DFT results

## Ga4PAsSb2 in I-4, no. 82
PET-MAD-S 1.6 (machine-learned potential) results
bulk modulus: 59 GPa

## LaNiZnGe in R3m, no. 160
PET-OMat-S (machine-learned potential) results
bulk modulus: 79 GPa